* orthorhombic GeOTi3 (Cmcm): r2SCAN germanium electric field gradient (Vzz) -3.77 ×10²¹ V/m², quadrupole asymmetry parameter for germanium 0.77, unsigned quadrupole coupling constant (QCC) of Ge 17.9 MHz, Ge NQR frequency ν_NQR (highest line) 2.83 MHz, oxygen electric field gradient (Vzz) 2.49 ×10²¹ V/m², quadrupole asymmetry parameter for oxygen 0.35
* monoclinic C15H13BrO3S (P21): r²SCAN+rVV10 energy above hull (E_hull) 263 meV atom⁻¹, E_coh per atom 4.94 eV atom⁻¹, ρ 1.73 g/cm³
* tetragonal AlCu3 (I4/mmm): r2SCAN E_form -0.20 eV atom⁻¹; vs measured: AlCu3 (phase not stated): formation enthalpy -16.8 kcal/mol (298 K)
* hexagonal NSnZr2 (P63/mmc): r2SCAN average QTAIM charge of Zr 1.50 e, average QTAIM charge of Sn -1.02 e, average QTAIM charge of N -1.97 e